According to r2SCAN+rVV10, a surface Ir atom (bonded to 9 Ir, and to C of the adsorbate; 1.2 Å below the adsorbate-free surface's top heavy atom) beside intact adsorbed benzene on p(2×2)-O/Ir(111) (0.25 ML, fcc hollow) (at a coverage of 0.98/nm²) (remark: a bond of the surface opens) has a shortest bond length Ir-Ir of 2.68 Å, a longest bond length Ir-Ir of 2.76 Å and a bond length Ir-C (to the adsorbate) of 2.14 Å.